Calculated properties

Calculations on HfZrO4 (space group Cmmm, orthorhombic) (+1% biaxial strain parallel to (100)) with DFT-HSE06 yield a calculated E_g of 5.15 eV. With DFT-PBEsol, we obtain for La2YSn (space group P4/mmm) an average volume per atom of 29.0 Å^3/atom.